Relaxed structures from a DFT study of an adlayer of vtms on Al/Cu-terminated θ-CuAl2(101)

They can include metastable forms and reference structures, such as a clean host or a free molecule. Learned potentials proposed many of the starting structures, and made any amorphous part.

A slab (Al64C20Cu32H48Si4), relaxed in rev-vdW-DF2 with the first 40 atoms held:
168
Lattice="14.366 0 0 -5.9777 13.0633 0 0 0 25" pbc="T T F"
Al 4.841 0.175 6
Al 9.481 1.808 6
Al -0.245 3.441 6
Al 4.395 5.074 6
Al 9.035 6.707 6
Al -0.691 8.339 6
Al 3.949 9.972 6
Al 8.589 11.605 6
Cu 0.677 1.055 6.348
Cu 5.317 2.688 6.348
Cu 9.958 4.321 6.348
Cu 0.232 5.954 6.348
Cu 4.872 7.587 6.348
Cu 9.512 9.22 6.348
Cu -0.214 10.852 6.348
Cu 4.426 12.485 6.348
Al 12.49 0.901 6.696
Al 2.764 2.534 6.696
Al 7.404 4.167 6.696
Al -2.322 5.8 6.696
Al 2.318 7.433 6.696
Al 6.958 9.066 6.696
Al -2.768 10.699 6.696
Al 1.872 12.332 6.696
Al 7.045 1.556 7.896
Al 11.685 3.189 7.896
Al 1.959 4.822 7.896
Al 6.599 6.455 7.896
Al -3.127 8.088 7.896
Al 1.513 9.721 7.896
Al 6.153 11.353 7.896
Al -3.573 12.986 7.896
Cu 4.492 1.402 8.244
Cu 9.132 3.035 8.244
Cu -0.594 4.668 8.244
Cu 4.046 6.301 8.244
Cu 8.686 7.934 8.244
Cu -1.04 9.567 8.244
Cu 3.6 11.2 8.244
Cu 8.24 12.833 8.244
Al 10.012 0.658 8.588
Al 0.264 2.286 8.581
Al 4.93 3.914 8.615
Al 9.619 5.556 8.616
Al -0.16 7.19 8.588
Al 4.458 8.818 8.581
Al 9.124 10.445 8.614
Al -0.553 12.087 8.616
Al 12.471 0.826 9.714
Al 2.718 2.5 9.71
Al 7.389 4.167 9.71
Al 2.299 7.357 9.713
Al 6.913 9.032 9.709
Al -2.782 10.699 9.711
Al -2.285 5.776 9.761
Al 1.909 12.308 9.761
Cu 3.59 0.143 10.104
Cu 3.131 4.996 10.135
Cu 7.784 6.675 10.104
Cu 7.326 11.527 10.134
Cu 8.224 1.753 10.167
Cu -1.489 3.312 10.195
Cu -1.948 8.285 10.167
Cu 2.705 9.844 10.195
Al 5.679 1.605 10.525
Al 10.277 3.073 10.545
Al 9.872 8.137 10.525
Al 0.105 9.605 10.545
Al 0.903 0.115 10.592
Al 0.479 4.771 10.587
Al 5.096 6.647 10.593
Al 4.673 11.302 10.586
Al 9.405 5.503 11.615
Al -0.768 12.035 11.615
Al 4.847 3.923 11.662
Al 9.042 10.455 11.661
Al 9.767 0.564 11.887
Cu 11.945 1.805 11.939
Cu 6.848 5.372 11.94
Al -0.405 7.095 11.887
Cu 1.772 8.336 11.938
Cu -3.323 11.904 11.94
Cu 7.275 0.332 11.976
Cu 2.315 3.59 11.992
Cu -2.897 6.864 11.976
Cu 6.51 10.121 11.991
Al 0.121 2.356 12.158
Al 11.941 4.469 12.222
Al 4.315 8.889 12.161
Al 1.768 11 12.222
Al 2.782 1.271 12.293
Al 7.558 3.093 12.274
Al 2.139 5.981 12.322
Al 6.976 7.802 12.293
Al -2.616 9.624 12.274
Al 6.332 12.511 12.32
C 8.671 0.878 13.717
C -1.501 7.409 13.717
H 12.527 1.878 13.945
C 8.471 2.381 13.919
C -0.98 2.6 13.9
H 9.447 2.91 13.862
C -1.703 8.911 13.919
C 3.219 9.136 13.905
H -0.728 9.442 13.864
C -1.555 4.026 13.98
H 2.365 8.41 13.952
C 2.637 10.56 13.98
H 7.769 0.317 14.055
H -0.756 4.77 14.145
H -2.402 6.846 14.055
H 3.432 11.308 14.145
H 9.471 0.441 14.347
H -0.7 6.973 14.346
H 1.063 0.022 14.525
H 5.28 6.576 14.544
H 5.296 3.17 14.804
H 12.084 4.147 14.806
H 9.48 9.661 14.803
H 1.908 10.679 14.805
H 7.562 5.317 15.017
H 6.416 9.58 15.042
H -2.647 11.841 15.012
H 2.217 3.018 15.051
H 5.618 1.465 15.2
H 9.824 7.962 15.21
H 3.715 6.162 15.279
H 7.884 12.676 15.258
C 0.394 0.243 15.374
C 4.611 6.797 15.392
Si -0.072 2.065 15.482
C 5.819 2.505 15.51
Si 4.134 8.618 15.488
C 10.013 9.006 15.513
Si 7.669 2.873 15.555
Si -2.509 9.399 15.555
C 1.437 3.139 15.818
C 7.977 4.71 15.838
C 5.639 9.703 15.811
H 5.361 10.769 15.836
C -2.224 11.239 15.833
H 1.166 4.207 15.851
H 9.059 4.917 15.895
H -1.144 11.46 15.888
H 5.127 6.482 16.313
H -5.068 12.982 16.294
H 5.36 2.647 16.502
H 9.551 9.15 16.504
H 12.168 1.676 16.743
H 8.287 0.801 16.826
H 1.877 2.877 16.795
H 7.519 5.056 16.778
H -1.861 7.338 16.831
H 2.013 8.231 16.759
H 6.083 9.451 16.788
H -2.684 11.582 16.773
C 13.085 2.262 16.919
C 2.929 8.82 16.928
C 8.458 1.881 16.952
H 9.546 2.047 16.991
C -1.705 8.421 16.954
H -0.618 8.601 16.988
H 12.791 3.312 17.07
H 2.634 9.87 17.072
H -0.834 1.903 17.86
H 8.04 2.173 17.929
H 3.381 8.47 17.869
H -2.123 8.71 17.93

A slab (Al64C20Cu32H48Si4), relaxed in rev-vdW-DF2 with the first 40 atoms held:
168
Lattice="14.366 0 0 -5.9777 13.0633 0 0 0 25" pbc="T T F"
Al 4.841 0.175 6
Al 9.481 1.808 6
Al -0.245 3.441 6
Al 4.395 5.074 6
Al 9.035 6.707 6
Al -0.691 8.339 6
Al 3.949 9.972 6
Al 8.589 11.605 6
Cu 0.677 1.055 6.348
Cu 5.317 2.688 6.348
Cu 9.958 4.321 6.348
Cu 0.232 5.954 6.348
Cu 4.872 7.587 6.348
Cu 9.512 9.22 6.348
Cu -0.214 10.852 6.348
Cu 4.426 12.485 6.348
Al 12.49 0.901 6.696
Al 2.764 2.534 6.696
Al 7.404 4.167 6.696
Al -2.322 5.8 6.696
Al 2.318 7.433 6.696
Al 6.958 9.066 6.696
Al -2.768 10.699 6.696
Al 1.872 12.332 6.696
Al 7.045 1.556 7.896
Al 11.685 3.189 7.896
Al 1.959 4.822 7.896
Al 6.599 6.455 7.896
Al -3.127 8.088 7.896
Al 1.513 9.721 7.896
Al 6.153 11.353 7.896
Al -3.573 12.986 7.896
Cu 4.492 1.402 8.244
Cu 9.132 3.035 8.244
Cu -0.594 4.668 8.244
Cu 4.046 6.301 8.244
Cu 8.686 7.934 8.244
Cu -1.04 9.567 8.244
Cu 3.6 11.2 8.244
Cu 8.24 12.833 8.244
Al 10.012 0.658 8.588
Al 0.264 2.286 8.581
Al 4.93 3.914 8.614
Al 9.619 5.556 8.616
Al -0.16 7.19 8.588
Al 4.458 8.818 8.581
Al 9.124 10.446 8.614
Al -0.553 12.087 8.616
Al 12.471 0.826 9.714
Al 2.718 2.5 9.709
Al 7.39 4.167 9.71
Al 2.3 7.357 9.714
Al 6.913 9.032 9.709
Al -2.782 10.699 9.71
Al -2.285 5.776 9.761
Al 1.909 12.308 9.76
Cu 3.59 0.143 10.104
Cu 3.131 4.996 10.135
Cu 7.784 6.675 10.104
Cu 7.326 11.528 10.134
Cu 8.224 1.753 10.167
Cu -1.489 3.312 10.195
Cu -1.947 8.284 10.167
Cu 2.705 9.844 10.195
Al 5.678 1.605 10.524
Al 10.277 3.074 10.545
Al 9.873 8.137 10.525
Al 0.105 9.605 10.545
Al 0.902 0.115 10.592
Al 0.479 4.772 10.586
Al 5.097 6.647 10.592
Al 4.673 11.303 10.586
Al 9.405 5.503 11.615
Al -0.767 12.035 11.614
Al 4.847 3.923 11.661
Al 9.041 10.454 11.661
Al 9.767 0.564 11.887
Cu 11.944 1.805 11.939
Cu 6.849 5.372 11.94
Al -0.405 7.096 11.888
Cu 1.772 8.336 11.939
Cu -3.324 11.904 11.939
Cu 7.275 0.332 11.975
Cu 2.315 3.589 11.991
Cu -2.897 6.864 11.976
Cu 6.509 10.121 11.991
Al 0.121 2.357 12.159
Al 11.941 4.469 12.223
Al 4.315 8.889 12.159
Al 1.768 11 12.222
Al 2.781 1.27 12.292
Al 7.555 3.091 12.273
Al 2.138 5.98 12.321
Al 6.976 7.802 12.292
Al -2.617 9.623 12.272
Al 6.333 12.512 12.321
C 8.671 0.877 13.716
C -1.502 7.411 13.717
C 8.467 2.379 13.919
C -0.977 2.603 13.902
H 9.441 2.911 13.866
C -1.703 8.914 13.917
C 3.217 9.136 13.902
H -0.727 9.444 13.86
H 12.533 1.88 13.95
C -1.555 4.028 13.98
H 2.361 8.412 13.951
C 2.639 10.561 13.979
H 7.771 0.313 14.054
H -0.757 4.774 14.144
H -2.404 6.85 14.056
H 3.437 11.307 14.141
H 9.473 0.442 14.346
H -0.701 6.975 14.348
H 1.06 0.026 14.53
H 5.263 6.565 14.533
H 5.281 3.12 14.796
H 12.085 4.149 14.806
H 9.482 9.669 14.801
H 1.913 10.683 14.805
H 2.229 3.017 15.039
H 7.512 5.305 15.012
H 6.418 9.564 15.037
H -2.647 11.847 15.001
H 5.628 1.421 15.199
H 9.825 7.972 15.214
H 3.699 6.158 15.275
H 7.885 12.687 15.276
C 0.398 0.252 15.383
C 4.599 6.789 15.383
Si -0.062 2.076 15.483
C 5.813 2.465 15.506
Si 4.132 8.612 15.483
C 10.015 9.017 15.513
Si 7.656 2.863 15.553
Si -2.507 9.408 15.552
C 1.451 3.148 15.807
H 1.184 4.217 15.83
C 7.936 4.704 15.834
C 5.641 9.69 15.807
H 5.369 10.758 15.833
C -2.22 11.249 15.822
H 9.014 4.928 15.891
H -1.141 11.47 15.873
H 5.118 6.47 16.302
H -5.059 12.995 16.3
H 5.349 2.604 16.495
H 9.554 9.164 16.504
H 8.308 0.803 16.829
H 12.18 1.707 16.755
H 1.891 2.892 16.785
H 7.472 5.044 16.773
H -1.856 7.352 16.835
H 2.011 8.232 16.756
H 6.085 9.435 16.783
H -2.678 11.595 16.763
C 13.102 2.286 16.925
C 2.93 8.817 16.925
C 8.459 1.887 16.953
H 9.545 2.072 16.992
C -1.701 8.436 16.954
H -0.615 8.617 16.988
H 12.818 3.339 17.073
H 2.639 9.869 17.071
H -0.814 1.927 17.864
H 8.036 2.173 17.929
H 3.381 8.463 17.865
H -2.12 8.727 17.93

A slab (Al64C20Cu32H48Si4), relaxed in rev-vdW-DF2 with the first 40 atoms held:
168
Lattice="14.366 0 0 -5.9777 13.0633 0 0 0 25" pbc="T T F"
Al 4.841 0.175 6
Al 9.481 1.808 6
Al -0.245 3.441 6
Al 4.395 5.074 6
Al 9.035 6.707 6
Al -0.691 8.339 6
Al 3.949 9.972 6
Al 8.589 11.605 6
Cu 0.677 1.055 6.348
Cu 5.317 2.688 6.348
Cu 9.958 4.321 6.348
Cu 0.232 5.954 6.348
Cu 4.872 7.587 6.348
Cu 9.512 9.22 6.348
Cu -0.214 10.852 6.348
Cu 4.426 12.485 6.348
Al 12.49 0.901 6.696
Al 2.764 2.534 6.696
Al 7.404 4.167 6.696
Al -2.322 5.8 6.696
Al 2.318 7.433 6.696
Al 6.958 9.066 6.696
Al -2.768 10.699 6.696
Al 1.872 12.332 6.696
Al 7.045 1.556 7.896
Al 11.685 3.189 7.896
Al 1.959 4.822 7.896
Al 6.599 6.455 7.896
Al -3.127 8.088 7.896
Al 1.513 9.721 7.896
Al 6.153 11.353 7.896
Al -3.573 12.986 7.896
Cu 4.492 1.402 8.244
Cu 9.132 3.035 8.244
Cu -0.594 4.668 8.244
Cu 4.046 6.301 8.244
Cu 8.686 7.934 8.244
Cu -1.04 9.567 8.244
Cu 3.6 11.2 8.244
Cu 8.24 12.833 8.244
Al 10.063 0.657 8.617
Al 0.286 2.291 8.588
Al 4.904 3.919 8.581
Al 9.569 5.547 8.615
Al -0.108 7.189 8.617
Al 4.48 8.823 8.588
Al 9.098 10.451 8.581
Al -0.602 12.078 8.614
Al 2.745 2.459 9.714
Al 7.358 4.132 9.711
Al -2.337 5.8 9.712
Al 6.939 8.99 9.714
Al -2.814 10.663 9.71
Al 1.857 12.332 9.712
Al 12.527 0.877 9.758
Al 2.355 7.409 9.758
Cu 3.576 0.097 10.133
Cu 8.229 1.775 10.106
Cu 7.77 6.628 10.134
Cu -1.943 8.307 10.106
Cu -1.503 3.386 10.167
Cu 3.151 4.945 10.194
Cu 2.691 9.918 10.167
Cu 7.345 11.476 10.194
Al 10.316 3.238 10.524
Al 0.55 4.705 10.546
Al 0.143 9.77 10.523
Al 4.743 11.237 10.546
Al 5.542 1.746 10.592
Al 5.118 6.405 10.587
Al 9.735 8.278 10.593
Al -5.053 12.936 10.586
Al 9.846 0.603 11.62
Al -0.326 7.134 11.617
Al 9.484 5.556 11.662
Al -0.687 12.088 11.66
Cu 7.293 0.472 11.943
Al 0.042 2.198 11.885
Cu 2.22 3.437 11.94
Cu -2.879 7.003 11.942
Al 4.236 8.73 11.886
Cu 6.413 9.97 11.94
Cu 11.912 1.964 11.971
Cu 6.953 5.221 11.992
Cu 1.74 8.496 11.97
Cu -3.218 11.752 11.991
Al 4.758 3.989 12.159
Al 2.211 6.102 12.218
Al 8.953 10.522 12.16
Al 6.404 12.633 12.219
Al 2.585 1.081 12.318
Al 7.415 2.901 12.296
Al 12.187 4.72 12.276
Al 6.78 7.613 12.32
Al -2.758 9.432 12.295
Al 2.015 11.252 12.277
C -1.049 2.504 13.713
C 3.141 9.033 13.713
H 2.79 3.519 13.944
C -1.278 4.002 13.926
C 3.651 4.237 13.898
H -0.311 4.55 13.895
C 2.907 10.529 13.93
C 7.851 10.774 13.901
H 3.872 11.08 13.909
H 12.426 1.925 14.048
C 3.082 5.666 13.974
H 2.252 8.45 14.046
H 6.993 10.053 13.95
C 7.278 12.201 13.974
H 3.886 6.407 14.133
H 8.08 12.944 14.132
H -0.241 2.08 14.344
H 3.949 8.609 14.344
H 5.646 1.637 14.535
H 9.85 8.18 14.546
H -0.321 11.146 14.74
H 9.868 4.618 14.758
H 2.359 5.793 14.802
H 6.556 12.328 14.803
H -2.346 6.884 15.037
H -3.301 11.155 15.042
H 7.814 0.34 15.055
H 6.859 4.61 15.051
H 0.078 9.454 15.118
H 10.273 2.931 15.153
H 4.076 1.258 15.279
H 8.282 7.804 15.296
C 4.986 1.873 15.386
C 9.193 8.419 15.399
Si 4.552 3.703 15.484
C 10.413 3.978 15.472
Si 8.758 10.251 15.487
C 0.218 10.497 15.45
Si 12.24 4.443 15.553
Si 2.044 10.958 15.553
C 6.078 4.755 15.812
H 5.825 5.828 15.827
C -4.081 11.306 15.804
H -4.335 12.379 15.811
C -1.917 6.289 15.859
H -0.849 6.55 15.941
C 2.252 12.8 15.877
H 3.32 13.059 15.975
H 5.501 1.545 16.305
H 9.71 8.097 16.317
H -0.276 10.598 16.43
H 9.928 4.09 16.455
H 2.415 3.371 16.746
H 7.725 0.041 16.808
H 12.942 2.391 16.815
H 6.508 4.5 16.795
H -2.41 6.6 16.794
H 2.726 8.894 16.805
H 6.623 9.936 16.756
H -3.649 11.059 16.787
C 3.348 3.933 16.92
C 7.56 10.491 16.927
C -1.312 3.478 16.955
H -0.234 3.699 17.014
C 2.843 9.979 16.953
H 3.921 10.194 17.023
H 3.082 4.991 17.069
H 7.303 11.552 17.074
H 3.786 3.565 17.861
H 12.605 3.738 17.926
H 7.999 10.122 17.867
H 2.387 10.233 17.923

A slab (Al64C25Cu32H60Si5), relaxed in rev-vdW-DF2 with the first 40 atoms held:
186
Lattice="14.366 0 0 -5.9777 13.0633 0 0 0 25" pbc="T T F"
Al 4.841 0.175 6
Al 9.481 1.808 6
Al -0.245 3.441 6
Al 4.395 5.074 6
Al 9.035 6.707 6
Al -0.691 8.339 6
Al 3.949 9.972 6
Al 8.589 11.605 6
Cu 0.677 1.055 6.348
Cu 5.317 2.688 6.348
Cu 9.958 4.321 6.348
Cu 0.232 5.954 6.348
Cu 4.872 7.587 6.348
Cu 9.512 9.22 6.348
Cu -0.214 10.852 6.348
Cu 4.426 12.485 6.348
Al 12.49 0.901 6.696
Al 2.764 2.534 6.696
Al 7.404 4.167 6.696
Al -2.322 5.8 6.696
Al 2.318 7.433 6.696
Al 6.958 9.066 6.696
Al -2.768 10.699 6.696
Al 1.872 12.332 6.696
Al 7.045 1.556 7.896
Al 11.685 3.189 7.896
Al 1.959 4.822 7.896
Al 6.599 6.455 7.896
Al -3.127 8.088 7.896
Al 1.513 9.721 7.896
Al 6.153 11.353 7.896
Al -3.573 12.986 7.896
Cu 4.492 1.402 8.244
Cu 9.132 3.035 8.244
Cu -0.594 4.668 8.244
Cu 4.046 6.301 8.244
Cu 8.686 7.934 8.244
Cu -1.04 9.567 8.244
Cu 3.6 11.2 8.244
Cu 8.24 12.833 8.244
Al 10.011 0.655 8.615
Al 0.284 2.279 8.592
Al 4.862 3.932 8.593
Al 9.541 5.563 8.578
Al -0.154 7.199 8.596
Al 4.528 8.828 8.611
Al 9.122 10.45 8.621
Al -0.587 12.077 8.605
Al 7.379 4.117 9.624
Al 12.466 0.873 9.721
Al 2.743 2.501 9.745
Al -2.334 5.761 9.651
Al 2.328 7.437 9.669
Al -2.777 10.638 9.736
Al 1.854 12.318 9.743
Al 6.966 9.015 9.77
Cu 3.591 0.11 10.096
Cu 8.208 1.758 10.114
Cu 12.812 3.388 10.093
Cu 3.068 4.985 10.203
Cu 7.788 6.589 10.224
Cu -1.925 8.248 10.225
Cu 2.758 9.946 10.201
Cu 7.349 11.55 10.193
Al 0.03 9.83 10.491
Al -4.953 12.921 10.471
Al 5.56 1.73 10.588
Al 10.174 3.357 10.572
Al 0.413 4.879 10.639
Al 4.947 6.537 10.649
Al 9.676 8.198 10.625
Al 4.825 11.311 10.604
Al 9.903 0.611 11.639
Al 0.055 2.16 11.596
Al -0.701 12.159 11.668
Cu 6.605 5.086 11.756
Cu -3.088 6.752 11.767
Cu 1.597 8.542 11.781
Cu 11.889 2.074 11.937
Cu 2.078 3.487 11.94
Cu -3.221 11.785 11.94
Cu 7.339 0.447 11.967
Al 4.273 8.909 12.037
Cu 6.576 10.069 11.992
Al 9.023 10.505 11.982
Al -0.496 7.133 12.111
Al 4.545 3.88 12.25
Al 2.23 6.262 12.186
Al 2.657 1.132 12.293
Al 7.421 2.901 12.298
Al 12.001 4.511 12.291
Al 9.161 5.461 12.283
Al 6.821 7.632 12.301
Al 1.86 11.143 12.329
Al 6.662 12.879 12.346
Al -2.737 9.415 12.356
H -5.706 12.775 13.67
H 2.361 3.742 13.839
H -0.838 9.758 13.771
C 7.909 10.736 13.768
C 3.35 4.291 13.91
C 3.682 9.411 13.933
C 7.714 12.249 13.947
C 3.024 5.795 13.954
C -1.008 7.611 14.023
C -1.634 9.012 14.009
C 8.795 6.27 14.132
H 3.934 6.4 14.107
C 7.426 6.977 14.137
C 2.338 10.168 14.051
H 6.998 10.188 14.095
H 9.592 7.041 14.154
H 1.513 9.447 14.235
H 4.519 10.051 14.274
H 6.616 6.287 14.436
H -1.705 6.859 14.425
H 8.695 10.295 14.415
H 9.089 0.435 14.561
H 3.697 8.519 14.583
H 4.511 12.4 14.574
H -0.098 7.574 14.655
H 8.958 2.855 14.77
H 2.318 6.061 14.766
H 7.392 7.826 14.846
H 5.491 1.925 14.927
H -1.752 11.944 14.927
H -3.5 11.692 15
H 0.406 12.733 15.039
H 3.879 1.204 15.103
H 11.663 1.55 15.074
H 11.428 4.333 15.138
C 3.633 12.726 15.152
H 13.282 2.218 15.35
H 7.339 3.427 15.253
C 4.578 1.932 15.545
C 8.406 3.447 15.521
H 9.654 8.898 15.451
Si 2.414 11.345 15.54
C -2.552 11.476 15.518
Si 3.808 3.639 15.634
C 12.552 1.476 15.716
Si 9.124 5.188 15.66
Si -2.294 9.621 15.664
Si 7.37 12.83 15.719
C 10.974 4.934 15.943
H 5.874 5.016 15.89
C 0.815 12.24 15.934
H 11.538 5.874 16.018
H 5.571 11.073 16.047
H 9.972 0.142 16.075
H 1.459 2.91 16.125
H 1.33 0.569 16.192
C -3.913 8.834 16.205
H 10.597 7.774 16.447
H 0.039 11.597 16.364
H 4.849 1.559 16.546
H 8.512 2.924 16.487
C 4.967 4.845 16.484
H -2.581 11.975 16.499
C 2.201 3.557 16.62
C 6.394 11.501 16.632
H 12.267 1.777 16.738
H 1.751 4.557 16.73
H 4.484 5.82 16.651
H -0.011 9.386 16.716
C -5.4 13.018 16.708
H 1.035 13.035 16.667
H 11.125 4.378 16.884
H 3.873 9.804 16.911
H 7.075 10.676 16.898
H -4.944 12.043 16.932
C -1.047 9.165 17.01
H 7.336 6.24 17.096
H 10.088 9.332 17.12
C 2.933 10.354 17.061
C 8.395 5.973 17.218
H -1.104 8.086 17.222
H 2.155 9.621 17.324
H 5.284 4.452 17.464
H 8.934 6.884 17.511
H 2.369 3.155 17.632
H 5.968 11.891 17.57
H 0.349 0.445 17.669
H -1.256 9.702 17.949
H 3.068 11.02 17.928
H 8.463 5.259 18.055

A slab (Al64C25Cu32H60Si5), relaxed in rev-vdW-DF2 with the first 40 atoms held:
186
Lattice="14.366 0 0 -5.9777 13.0633 0 0 0 25" pbc="T T F"
Al 4.841 0.175 6
Al 9.481 1.808 6
Al -0.245 3.441 6
Al 4.395 5.074 6
Al 9.035 6.707 6
Al -0.691 8.339 6
Al 3.949 9.972 6
Al 8.589 11.605 6
Cu 0.677 1.055 6.348
Cu 5.317 2.688 6.348
Cu 9.958 4.321 6.348
Cu 0.232 5.954 6.348
Cu 4.872 7.587 6.348
Cu 9.512 9.22 6.348
Cu -0.214 10.852 6.348
Cu 4.426 12.485 6.348
Al 12.49 0.901 6.696
Al 2.764 2.534 6.696
Al 7.404 4.167 6.696
Al -2.322 5.8 6.696
Al 2.318 7.433 6.696
Al 6.958 9.066 6.696
Al -2.768 10.699 6.696
Al 1.872 12.332 6.696
Al 7.045 1.556 7.896
Al 11.685 3.189 7.896
Al 1.959 4.822 7.896
Al 6.599 6.455 7.896
Al -3.127 8.088 7.896
Al 1.513 9.721 7.896
Al 6.153 11.353 7.896
Al -3.573 12.986 7.896
Cu 4.492 1.402 8.244
Cu 9.132 3.035 8.244
Cu -0.594 4.668 8.244
Cu 4.046 6.301 8.244
Cu 8.686 7.934 8.244
Cu -1.04 9.567 8.244
Cu 3.6 11.2 8.244
Cu 8.24 12.833 8.244
Al 9.999 0.654 8.602
Al 0.285 2.278 8.603
Al 4.871 3.936 8.596
Al 9.532 5.561 8.573
Al -0.148 7.197 8.603
Al 4.521 8.825 8.608
Al 9.129 10.446 8.637
Al -0.578 12.066 8.602
Al 7.387 4.105 9.633
Al -2.348 5.769 9.647
Al 12.443 0.891 9.688
Al 2.742 2.503 9.706
Al 2.327 7.433 9.709
Al 1.847 12.307 9.74
Al 6.953 9.012 9.777
Al -2.769 10.639 9.75
Cu 3.606 0.092 10.065
Cu 8.209 1.74 10.113
Cu 12.813 3.391 10.087
Cu 3.072 4.984 10.218
Cu 7.777 6.582 10.229
Cu -1.914 8.26 10.248
Cu 2.768 9.937 10.201
Cu 7.355 11.564 10.18
Al 0.065 9.82 10.495
Al -4.93 12.964 10.501
Al 5.577 1.705 10.58
Al 10.176 3.348 10.564
Al 4.975 6.532 10.636
Al 9.691 8.156 10.631
Al 4.85 11.293 10.573
Al 0.384 4.903 10.661
Al 0.026 2.144 11.636
Al 9.878 0.599 11.662
Al -0.685 12.138 11.689
Cu 6.583 5.046 11.753
Cu -3.047 6.763 11.795
Cu 1.633 8.561 11.838
Cu 11.867 2.09 11.933
Cu 2.046 3.468 11.904
Al 9.062 10.514 11.879
Cu 7.349 0.431 11.983
Al 4.367 8.897 11.977
Cu 6.687 10.075 12.036
Cu -3.201 11.821 11.953
Al 2.923 1.195 12.243
Al 9.185 5.427 12.218
Al 2.206 6.239 12.214
Al -0.49 7.194 12.188
Al 7.42 2.871 12.312
Al 4.524 3.834 12.296
Al 12.044 4.522 12.272
Al 6.869 7.625 12.315
Al 1.97 11.17 12.335
Al 6.601 12.891 12.276
Al -2.738 9.442 12.39
C 7.734 10.707 13.786
H 2.4 3.714 13.887
C 3.77 9.346 13.877
H -0.936 9.876 13.924
C 3.371 4.284 13.965
C 3.028 5.785 13.977
H 1.59 9.231 14.003
C 2.385 10.018 13.963
H 8.796 10.964 14.009
C 6.846 11.936 14.023
C 8.809 6.153 14.087
H 3.937 6.399 14.096
C 7.432 6.844 14.113
H 9.591 6.936 14.103
C -1.011 7.715 14.1
C -1.702 9.089 14.104
H 4.556 10.026 14.251
H 5.815 11.607 14.252
H 1.313 0.107 14.449
H 6.626 6.129 14.354
H -1.672 6.93 14.5
H 3.82 8.442 14.508
H 7.517 9.858 14.453
H 0.528 1.697 14.562
H 9.166 2.736 14.658
H -0.1 7.712 14.731
H 2.339 6.067 14.797
H 11.951 1.923 14.901
H 7.375 7.642 14.88
H -2.756 11.917 14.862
H 5.413 1.829 14.973
H 3.677 12.829 15.018
C 0.679 0.74 15.089
H 11.594 4.428 15.062
H 9.453 8.964 15.126
H 0.685 12.797 15.058
H 7.537 3.174 15.241
H 3.778 1.206 15.272
H -0.274 11.333 15.327
C 8.614 3.275 15.447
Si 7.401 13.022 15.481
C 4.537 1.915 15.637
Si 9.209 5.063 15.598
Si 2.186 10.913 15.622
Si 3.885 3.677 15.689
Si -2.548 9.563 15.736
C 0.594 11.897 15.689
C 12.201 1.383 15.83
C -2.846 11.424 15.844
H 6.12 4.785 15.854
C 11.071 4.936 15.889
C 3.576 12.148 15.88
H 1.244 0.951 16.011
H 11.548 5.916 16.038
H 10.228 7.656 16.042
C 10.144 8.744 15.954
H 4.546 11.665 16.06
H -3.861 11.62 16.221
H 11.263 1.07 16.305
H 8.814 2.75 16.398
H 1.498 3.249 16.366
C 5.185 4.808 16.428
H 12.702 2.101 16.501
H 4.841 5.853 16.472
H -2.139 11.917 16.526
H 4.846 1.58 16.641
H 0.375 12.23 16.717
C 2.36 3.777 16.799
H 11.246 4.34 16.8
H 1.58 8.78 16.809
H 8.239 11.08 16.836
H 3.345 12.769 16.761
H 9.68 9.113 16.884
H 2.064 4.825 16.964
H 7.536 6.335 17.023
H 3.302 9.173 17.008
C 2.289 9.605 16.979
C 7.556 11.925 17.009
C 8.474 5.789 17.19
H -1.29 7.933 17.178
C -1.5 9.013 17.206
H -0.54 9.544 17.25
H 6.579 11.508 17.302
H 5.423 4.49 17.456
H 9.183 6.482 17.667
H 2.565 3.334 17.787
H 8.265 4.981 17.909
H 7.943 12.501 17.865
H 2.079 10.032 17.972
H -2.041 9.224 18.142
